Computed values

We ran r²SCAN+rVV10 on tin chloride (SnCl2) (space group No. 38) and found that its density ρ is 4.07 g/cm^3, its E_hull (compound itself excluded from the hull) is 20 meV/atom and its cohesive energy Ec is 3.23 eV per atom. Experiment gives SnCl2 (Pnma) a density of 3.95 g/cm³ (given as specific gravity) and a cohesive energy of 870.6 kJ/mol (standard enthalpy of atomisation at 298 K).